r2SCAN gives Sc3O4 (Cmmm) a magnetic moment of 0.0 μB per atom. r2SCAN predicts that ScInO (R-3m) has a magnetic moment of 0.0 μB per atom. PBEsol predicts that NbN (No. 166) has a magnetic moment of 0.0 μB per atom. r2SCAN predicts that AlAu2Sr (No. 62) has a magnetic moment of 0.0 μB per atom.